| Formula | Space group | System | Functional | Remark | Result | expt. |
|---|---|---|---|---|---|---|
| Fe4Pt3Ni intermetallic | I4/mmm, no. 139 | - | SevenNet-l3i5 (machine-learned potential) | - | elastic constant C44 34.92 GPa; Poisson's ratio (Hill average) 0.403; longitudinal speed of sound in a polycrystal 4.189 km/s; transverse speed of sound in a polycrystal 1.688 km/s; elastic Debye temperature 239.2 K | - |
| RbBrF2 | R-3m, no. 166 | - | GGA-PBEsol | - | elastic constant C44 -0.65 GPa | - |
| iron cobalt silicide FeCo2Si | P4/mmm, no. 123 | - | SevenNet-0 (machine-learned potential) | doubtful: it relaxed to a cell whose proportions differ from the given one's by over 8% | elastic constant C44 135.8 GPa; Poisson's ratio (Hill average) 0.329; longitudinal speed of sound in a polycrystal 6.251 km/s; transverse speed of sound in a polycrystal 3.159 km/s; elastic Debye temperature 476.5 K | - |
| barium tantalum iridium oxide BaTaIrO6 | P312, no. 149 | - | MACE-MPA-0 (machine-learned potential) | - | elastic constant C44 29.55 GPa; Poisson's ratio (Hill average) 0.333; longitudinal speed of sound in a polycrystal 4.239 km/s; transverse speed of sound in a polycrystal 2.120 km/s; elastic Debye temperature 280.2 K | - |
| Sc3AgZn2 intermetallic | P-3m1, no. 164 | - | PET-OMat-S (machine-learned potential) | - | elastic constant C44 33.08 GPa; Poisson's ratio (Hill average) 0.281; longitudinal speed of sound in a polycrystal 4.826 km/s; transverse speed of sound in a polycrystal 2.662 km/s; elastic Debye temperature 328.8 K | - |
| PuAsTe | P4/nmm, no. 129 | - | SevenNet-l3i5 (machine-learned potential) | doubtful: it relaxed to a cell whose proportions differ from the given one's by over 8% | elastic constant C44 19.32 GPa; Poisson's ratio (Hill average) 0.315; longitudinal speed of sound in a polycrystal 3.397 km/s; transverse speed of sound in a polycrystal 1.764 km/s; elastic Debye temperature 197.2 K | - |
| NiCo2Ir2ZnGa2 | P4mm | - | MACE-MPA-0 (machine-learned potential) | - | elastic constant C44 109.0 GPa; Poisson's ratio (Hill average) 0.329; longitudinal speed of sound in a polycrystal 4.834 km/s; transverse speed of sound in a polycrystal 2.439 km/s; elastic Debye temperature 348.1 K | - |
| Zn3Hg4STe6 | R3m, no. 160 | - | Stillinger-Weber (force field) | - | elastic constant C44 15.49 GPa; Poisson's ratio (Hill average) 0.348; longitudinal speed of sound in a polycrystal 3.125 km/s; transverse speed of sound in a polycrystal 1.510 km/s; elastic Debye temperature 163.1 K | - |
| B2 CaHg | - | - | LDA | - | elastic constant C44 34.78 GPa; Poisson's ratio (Hill average) 0.279; longitudinal speed of sound in a polycrystal 3.193 km/s; transverse speed of sound in a polycrystal 1.768 km/s; elastic Debye temperature 202.1 K | - |
| Mg4Sc5Ni intermetallic | P4/mmm, no. 123 | - | MACE-MPA-0 (machine-learned potential) | - | elastic constant C44 45.77 GPa; Poisson's ratio (Hill average) 0.292; longitudinal speed of sound in a polycrystal 5.482 km/s; transverse speed of sound in a polycrystal 2.971 km/s; elastic Debye temperature 351.4 K | - |
| W6AgSe8 | R-3 | - | PET-OMat-S (machine-learned potential) | - | elastic constant C44 33.90 GPa; Poisson's ratio (Hill average) 0.293; longitudinal speed of sound in a polycrystal 3.175 km/s; transverse speed of sound in a polycrystal 1.718 km/s; elastic Debye temperature 206.5 K | - |
| nickel copper fluoride NiCuF6 | R-3, no. 148 | - | MACE-MPA-0 (machine-learned potential) | - | elastic constant C44 46.65 GPa; Poisson's ratio (Hill average) 0.097; longitudinal speed of sound in a polycrystal 4.631 km/s; transverse speed of sound in a polycrystal 3.094 km/s; elastic Debye temperature 435.6 K | - |
| hexagonal CdTe | - | - | Stillinger-Weber (force field) | - | elastic constant C44 18.21 GPa; Poisson's ratio (Hill average) 0.298; longitudinal speed of sound in a polycrystal 3.436 km/s; transverse speed of sound in a polycrystal 1.844 km/s; elastic Debye temperature 189.3 K | CdTe (F-43m): longitudinal speed of sound 3.08 km/s, Debye temperature 162.7 K (single crystal, from elastic constants); CdTe (zincblende, F-43m): Poisson's ratio 0.41, transverse speed of sound 1.7 km/s (300 K) |
| MnPt6In intermetallic | P4/mmm, no. 123 | - | SevenNet-0 (machine-learned potential) | - | elastic constant C44 52.73 GPa; Poisson's ratio (Hill average) 0.400; longitudinal speed of sound in a polycrystal 3.854 km/s; transverse speed of sound in a polycrystal 1.572 km/s; elastic Debye temperature 210.4 K | - |
| rubidium lithium hafnium fluoride RbLiHfF6 | P312, no. 149 | - | PET-MAD-S 1.6 (machine-learned potential) | - | elastic constant C44 14.68 GPa; Poisson's ratio (Hill average) 0.298; longitudinal speed of sound in a polycrystal 3.344 km/s; transverse speed of sound in a polycrystal 1.794 km/s; elastic Debye temperature 232.1 K | - |
| Bi2VAlO6 | P4/mmm | - | SevenNet-0 (machine-learned potential) | - | elastic constant C44 52.41 GPa; Poisson's ratio (Hill average) 0.355; longitudinal speed of sound in a polycrystal 5.454 km/s; transverse speed of sound in a polycrystal 2.588 km/s; elastic Debye temperature 381.0 K | - |
| Ti4FeRh | P4/mmm | - | PET-OMat-S (machine-learned potential) | - | elastic constant C44 64.08 GPa; Poisson's ratio (Hill average) 0.309; longitudinal speed of sound in a polycrystal 6.045 km/s; transverse speed of sound in a polycrystal 3.180 km/s; elastic Debye temperature 431.2 K | - |
| Al3Y3AgCuZn | P-6, no. 174 | - | PET-OMat-S (machine-learned potential) | - | elastic constant C44 59.09 GPa; Poisson's ratio (Hill average) 0.291; longitudinal speed of sound in a polycrystal 4.862 km/s; transverse speed of sound in a polycrystal 2.639 km/s; elastic Debye temperature 321.1 K | - |
| MnRh2Cd4 | P4/mmm | - | SevenNet-l3i5 (machine-learned potential) | - | elastic constant C44 40.81 GPa; highest zone-centre vibration of the computed cell 185.2 cm⁻¹; Poisson's ratio (Hill average) 0.388; longitudinal speed of sound in a polycrystal 3.625 km/s; transverse speed of sound in a polycrystal 1.553 km/s; elastic Debye temperature 195.6 K | - |
| barium iridium copper oxide Ba2IrCuO6 | I4/m, no. 87 | - | MACE-MPA-0 (machine-learned potential) | - | elastic constant C44 28.25 GPa; Poisson's ratio (Hill average) 0.341; longitudinal speed of sound in a polycrystal 3.967 km/s; transverse speed of sound in a polycrystal 1.950 km/s; elastic Debye temperature 270.2 K | - |
| BaPtHgGa2 intermetallic | I-4m2, no. 119 | - | PET-OMat-S (machine-learned potential) | - | elastic constant C44 3.29 GPa; Poisson's ratio (Hill average) 0.427; longitudinal speed of sound in a polycrystal 2.512 km/s; transverse speed of sound in a polycrystal 0.894 km/s; elastic Debye temperature 104.9 K | - |
| W3Si5C8 | P3m1, no. 156 | - | PET-OMAD-S (machine-learned potential) | - | elastic constant C44 68.31 GPa; Poisson's ratio (Hill average) 0.310; longitudinal speed of sound in a polycrystal 6.962 km/s; transverse speed of sound in a polycrystal 3.655 km/s; elastic Debye temperature 543.6 K | - |
| nickel copper silicide Ni5CuSi4 | P4/mmm, no. 123 | - | MACE-MPA-0 (machine-learned potential) | - | elastic constant C44 67.54 GPa; Poisson's ratio (Hill average) 0.393 | - |
| Zr8In4Cd3Ga intermetallic | I4/mmm, no. 139 | - | PET-OMat-S (machine-learned potential) | - | elastic constant C44 74.07 GPa; Poisson's ratio (Hill average) 0.353; longitudinal speed of sound in a polycrystal 4.083 km/s; transverse speed of sound in a polycrystal 1.948 km/s; elastic Debye temperature 234.3 K | - |
| thallium iridium sulfide TlIrS2 | P63/mmc, no. 194 | - | r²SCAN | - | elastic constant C44 19.47 GPa; Poisson's ratio (Hill average) 0.328; longitudinal speed of sound in a polycrystal 3.546 km/s; transverse speed of sound in a polycrystal 1.796 km/s; elastic Debye temperature 219.1 K | - |
| MnWN2 | P63/mmc | - | SevenNet-0 (machine-learned potential) | - | elastic constant C44 87.94 GPa; Poisson's ratio (Hill average) 0.338; longitudinal speed of sound in a polycrystal 5.771 km/s; transverse speed of sound in a polycrystal 2.856 km/s; elastic Debye temperature 448.0 K | - |
| Mg4BiSe2Cl | I4/mmm, no. 139 | - | MACE-MPA-0 (machine-learned potential) | - | elastic constant C44 23.30 GPa; Poisson's ratio (Hill average) 0.277; longitudinal speed of sound in a polycrystal 4.158 km/s; transverse speed of sound in a polycrystal 2.311 km/s; elastic Debye temperature 269.2 K | - |
| BeCdGe2As4 | I-4 | - | MACE-MPA-0 (machine-learned potential) | - | elastic constant C44 32.03 GPa; Poisson's ratio (Hill average) 0.322; longitudinal speed of sound in a polycrystal 4.393 km/s; transverse speed of sound in a polycrystal 2.252 km/s; elastic Debye temperature 263.1 K | - |
| SmFeGe | P4/nmm | - | PET-OMat-S (machine-learned potential) | - | elastic constant C44 26.91 GPa; Poisson's ratio (Hill average) 0.296; longitudinal speed of sound in a polycrystal 3.940 km/s; transverse speed of sound in a polycrystal 2.120 km/s; elastic Debye temperature 262.6 K | - |
| magnesium mercury platinum silicide MgHgPt3Si | R3m, no. 160 | - | PET-OMAD-S (machine-learned potential) | - | elastic constant C44 44.00 GPa; Poisson's ratio (Hill average) 0.337; longitudinal speed of sound in a polycrystal 4.189 km/s; transverse speed of sound in a polycrystal 2.079 km/s; elastic Debye temperature 274.6 K | - |
| Sr2CoAl intermetallic | R3m, no. 160 | lattice fixed to that of Sr2PdAl | PET-OMat-S (machine-learned potential) | - | elastic constant C44 1.22 GPa; Poisson's ratio (Hill average) 0.235; longitudinal speed of sound in a polycrystal 1.998 km/s; transverse speed of sound in a polycrystal 1.177 km/s; elastic Debye temperature 118.9 K | - |
| titanium tantalum silicide TiTaSi | I4/mmm, no. 139 | - | PET-OMAD-S (machine-learned potential) | - | elastic constant C44 62.54 GPa; Poisson's ratio (Hill average) 0.360 | - |